DFT results

Compound & Symmetry & Case & Functional & Computed band gap [eV] & measured \\
\hline
Sc$_{4}$NS(0 1 0) slab & #12 & slab thickness = 6.7 Å & HSE06 & 0.00 & - \\
Sr6Pt2Au & P-31m & (11-20) surface, 7.4 Å film & r²SCAN+SOC & 0.00 & - \\
RuCo$_{2}$Ni$_{2}$RhAl$_{6}$ & #25 & - & PBEsol & 0.00 & - \\
HfS2Br2 & C2/m & sheet, 1 layer & HSE06+D3 & 2.76 & - \\
Ta$_{5}$Nb$_{2}$ & - & film with its surfaces parallel to the (101) planes, film thickness ~10 Å, {710}-oriented with respect to the parent cubic axes, W in place of the outermost Ta & r2SCAN & 0.00 & - \\
Ti$_{2}$RuRh(1 1 0) slab & #225 & slab thickness = 6.5 Å & r2SCAN & 0.00 & - \\
Ca$_{4}$Mg$_{2}$CoRh$_{3}$ & #5 & - & HISS & 0.00 & - \\
Li3NbO4 & I4/mmm & (100) surface, 4.1 Å film & r2SCAN & 3.92 & - \\
Zn3SSeTe & Imm2 & (100) surface, 8.1 Å film & r2SCAN & 2.01 & - \\
LaGa$_{3}$(0 0 1) slab & #12 & slab thickness = 6.9 Å & PBEsol & 0.00 & - \\
Hf$_{2}$TiTe$_{6}$ & #12 & - & r²SCAN+D3(BJ) & 0.00 & - \\
Ir$_{5}$Rh$_{4}$ & #139 & - & HSE06 & 0.00 & - \\
LaAg5Zn7 & C2 & (100) surface, 9.1 Å film & r2SCAN & 0.00 & - \\
ZrMoSi(0 0 1) slab & #62 & slab thickness = 4.1 Å & HSE03 & 0.00 & - \\
WPt12 & Im-3 & (001) surface, 11.1 Å film & HSE06 & 0.00 & - \\
Mg$_{2}$Si(0 0 1) slab & #62 & slab thickness = 4.0 Å & HSE06 & 0.31 & bulk Mg2Si (antifluorite, Fm-3m): band gap = 0.77 eV (0 K, indirect) \\